PBEsol gives the As2 Ga3 Sb1 (010) surface in No. 44 (d_slab = 6.2 Å) a surface energy γ of 0.7 J/m^2.
PBE gives the dititanium carbide (11-20) surface in No. 166 (d_slab = 4.6 Å) a surface energy γ of 2.9 J/m^2.
PET-MAD-S 1.6 (machine-learned potential) predicts that the (110) surface of B11 ZrAg in P4/nmm (9.7 Å film) has a surface energy γ of 1.7 J/m^2.
PET-OMat-S (machine-learned potential) gives the C1 N1 Ti2 (11-20) surface in No. 164 (d_slab = 9.0 Å) a surface energy γ of 2.9 J/m^2.
PET-MAD-S 1.6 (machine-learned potential) predicts that the Nb1 Ta1 Te8 (100) surface in No. 89 (d_slab = 19.4 Å) has a surface energy γ of 0.1 J/m^2.
PET-OMat-S (machine-learned potential) gives the (110) surface of Ni in Fm-3m (7.3 Å film) a surface energy γ of 2.5 J/m^2. In the lab, Ni (Fm-3m) shows a mean surface energy of 1.81 J/m² (solid at melting point).
PBE+D3 gives the Bi1 Cu1 (11-20) surface in No. 194 (d_slab = 4.3 Å) a surface energy γ of 0.8 J/m^2.
RPBE predicts that the Fe1 Ru1 (110) surface in No. 123 (d_slab = 3.6 Å) (remark: doubtful: it includes the strain energy of another functional's geometry) has a surface energy γ of 2.7 J/m^2.
PBEsol gives the Pb5 S2 Se2 Te1 (11-20) surface in No. 166 (d_slab = 8.6 Å) a surface energy γ of 0.3 J/m^2.
LDA gives the beta-silicon nitride (0001) surface (d_slab = 7.2 Å) a surface energy γ of 3.1 J/m^2. Experimentally, Si3N4 (phase not stated) has a mean surface energy of 1.8 J/m² (clean powder).
LDA gives the B2 TiFe (110) surface (d_slab = 16.5 Å) (remark: doubtful: it includes the strain energy of another functional's geometry) a surface energy γ of 3.0 J/m^2.
PBE predicts that the Ge1 O4 Si1 (110) surface in No. 20 (d_slab = 5.1 Å) has a surface energy γ of 0.5 J/m^2.
LDA gives the hexagonal close-packed yttrium (11-20) surface (d_slab = 7.2 Å) (remark: doubtful: it includes the strain energy of another functional's geometry) a surface energy γ of 1.2 J/m^2.
PBE+D3 gives the chalcopyrite cadmium tin arsenide (110) surface in No. 122 (d_slab = 4.3 Å) (remark: doubtful: it includes the strain energy of another functional's geometry) a surface energy γ of 0.6 J/m^2.
EAM (force field) predicts that the Cu4 Ni1 (10-11) surface in No. 166 (d_slab = 4.3 Å) has a surface energy γ of 2.4 J/m^2.
PBEsol predicts that the C4 Co1 Sc3 (100) surface in No. 71 (d_slab = 8.5 Å) has a surface energy γ of 2.4 J/m^2.
MACE-MPA-0 (machine-learned potential) gives the gamma-molybdenum monocarbide (11-20) surface (d_slab = 5.8 Å) a surface energy γ of 3.1 J/m^2.
PBEsol gives the zinc blende aluminum antimonide (110) surface (d_slab = 8.7 Å) a surface energy γ of 0.6 J/m^2.
BLYP gives the Co2 Ni1 Si6 (11-20) surface in No. 164 (d_slab = 5.6 Å) (remark: doubtful: it includes the strain energy of another functional's geometry) a surface energy γ of 1.0 J/m^2.
AM05 gives the Mo1 Si4 W1 (100) surface in No. 12 (d_slab = 3.9 Å) (remark: doubtful: it includes the strain energy of another functional's geometry) a surface energy γ of 2.8 J/m^2.
PET-OMAD-S (machine-learned potential) predicts that the Co1 Ir1 Si4 (101) surface in No. 123 (d_slab = 6.4 Å) has a surface energy γ of 1.3 J/m^2.
rigid-ion Morse (force field) predicts that the rutile tin dioxide (001) surface (d_slab = 8.0 Å) has a surface energy γ of 2.6 J/m^2.
r2SCAN gives the η-TiNi3 (0001) surface (d_slab = 18.5 Å) (remark: doubtful: it includes the strain energy of another functional's geometry) a surface energy γ of 2.3 J/m^2.
MACE-MPA-0 (machine-learned potential) predicts that the Pt1 Ru3 (100) surface in No. 44 (d_slab = 6.8 Å) has a surface energy γ of 2.8 J/m^2.